Calculated properties

PBEsol predicts that InAl3As3Sb (#156) (remark: without LO-TO splitting) has a highest-frequency Γ mode without LO–TO splitting of 368 cm⁻¹.
HSE06 predicts that the (10-10) facet of ScZr2N3 (#164) (5.5 Å slab) has a calculated VBM–CBM gap of 0.00 eV.
rVV10 predicts that neutral Br_Sn in Na2MnSnBr6 (#146) (calculated in a cell of 40 atoms) has a calculated largest Eg near the Fermi energy of 0.762 eV and a calculated HOMO-LUMO gap of 0.000 eV.
EAM (force field) predicts that MoFe2Co2 (#2) has a V/N of 12.2 Å³ per atom.
HSE06 gives Hf2Zr6AsP7 (#42) (two dopants in close proximity) a DOS within ~0.4 eV of EF of 0.370 states/eV per atom.
HSE06 gives neutral V_Te in a sheet of InGaSTe (36-site supercell, all Δμ = 0 relative to the elemental phases) an E_form of 2.61 eV.
LAK predicts that Pt4Au3 (R-3m) has a DOS within ~0.4 eV of EF of 0.901 states/eV per atom.
PBEsol+SOC predicts that Co2Ni2InSnSb2 (#25) (remark: doubtful: it includes the strain energy of another functional's geometry) has a ΔH_mix relative to CoNiInSb (Pmma) and CoNiSnSb (Pmma) of -4.305 meV/atom.
HSE06 gives Ag3Cu2Al3 (R3m) a DOS within ~0.2 eV of EF of 0.245 states/eV per atom.
HSE06 gives HfTi7N4 (Imm2) a calculated VBM–CBM gap of 0.00 eV.
r2SCAN predicts that the (100) surface of Pt2Ag (P21/m) (8.1 Å film) has a work function φ of 4.78 eV.
HSE06 gives cesium hexabromouranate(IV) (#225) a total magnetic moment per atom of 0.22 μB/atom.
HSE06 predicts that the (010) surface of MgCdS2 (Pmc21) (21.1 Å film) has an ionisation energy of 7.00 eV.
N12 predicts that the (110) surface of RuIr4Co3 (P4/mmm) (3.7 Å film) has a total magnetic moment per atom of 0.82 μB/atom.
optB88-vdW gives a slab cut parallel to the (100) plane of SrIrNiSb2 (~11 Å thick, indexed on the ordered crystal's axes) a work function φ of 4.15 eV.
PET-OMat-S (machine-learned potential) predicts that Ti2AgAl3 (#156) has an enthalpy of formation of -0.11 eV/atom.